Within r²SCAN, W substituting for Ti at the (131) twin boundary in C54 TiSi2 (substituting for Ti 1.3 Å from the boundary plane, one solute atom per 0.73 nm², with a the shortest axis and c the longest) (remark: not checked against measurements) is found to have an energy of the segregated solute minus that of the solute on a substitutional site in bulk TiSi$_2$ of 0.24 eV.